Computed values

| crystal | symmetry | case | theory | remark | ΔE_sub [eV] |
|---|---|---|---|---|---|
| MoN (molybdenum mononitride) | #156 | Ru incorporated on the Mo sublattice (RuMo), 1 in 18 | r²SCAN | - | 1.5 |
| In3Ga3Al2Sb8 | #8 | Ge incorporated on the Ga sublattice (GeGa) (site 1 of 3), 1 in 9 | LDA | doubtful: it includes the strain energy of another functional's geometry | 0.9 |
| NiAs-type TiSe | P63/mmc | S substituting for Se, 1 in 18 | PBEsol | - | -0.7 |
| thortveitite-type scandium pyrogermanate | - | Nb incorporated on the Ge sublattice (NbGe), 1 in 6 | r2SCAN+rVV10 | doubtful: it includes the strain energy of another functional's geometry | -1.5 |